Calculations on gaseous In(OEt)⁻ (doublet, anion of: ethoxoindium) with ωB97X-D3(BJ) yield an In–O interatomic distance of 2.109 Å.
Calculations on the second intermediate in the aqueous cleavage of the In-O bond of In(OH)F(H2O)-OIn(OH)2(H2O) (a cluster model of In2O3) by H2O2 (keeping its O-O bond) (3 further explicit waters, etchant at 1 mol/L, a path on which the metal first binds the new group; at this point: with the bond whole and a new group other than water on the metal) with B3LYP-D4/C-PCM yield an interatomic distance r(In-O) for the bond to the departing group of 2.151 Å.